Computed values

At the Quantum ESPRESSO (PBE, charged gate) level, Br|Si3|CH3 at +2% strain with 12×10¹² electrons per cm² shows a Stark shift of the gap of 27 meV, a gate voltage of 0.803 V and a capacitance-equivalent thickness of 1.45 nm.